Computed values

formula  symmetry  system  method  remark  result
trigonal BaF6V2  P-31m, trigonal  neutral H interstitial (H_i), calculated in a cell of 27 atoms  HSE12  not the ground state  computed widest gap near the Fermi level 2.882 eV; computed gap between filled and empty levels 0.457 eV; net spin moment of the cell 17 μB; largest spin moment on one atom 2.424 μB
trigonal Ag3LaSb2  P-3m1, trigonal  -  mBEEF  doubtful: it includes the strain energy of another functional's geometry  formation energy -0.51 eV/atom
hexagonal AuBaMg  P-6m2, hexagonal  neutral antisite Au on the Mg sublattice (AuMg), vs. pure elements, 24 atoms/cell  r2SCAN  -  formation energy -1.01 eV
Al3Nb2Ru  -  slab cut parallel to the (10-10) plane, approximately 13 Å thick, indexed in the unit cell of the ordered structure  PBEsol  -  density of states within about 0.2 eV of the Fermi level 0.663 states/eV per atom
MnCuGa  P-62m  (10-10) surface, 20.1 Å film  PBEsol  -  magnetic moment 1.04 μB/atom
tetragonal Mo4NbW5  P4/mmm, tetragonal  (101) surface plane, 12.4 Å thin film  HSE06  -  computed band gap 0.00 eV
Nb2MoZn  P4/mmm  -  PBEsol  -  formation energy -0.07 eV/atom
monoclinic MoReS6Ta  Cm, monoclinic  isolated sheet, 1-layer  rev-vdW-DF2  -  ionization potential 5.77 eV